DFT results

compound & space group & case & method & remark & E − E(Amm2 order, 0% unlike pairs) [meV atom⁻¹] \\
\hline
Ta2NbIr3Ga3 & Amm2 & Amm2 order with 67% unlike pairs & OFR2 & doubtful: it includes the strain energy of another functional's geometry & 0.110 \\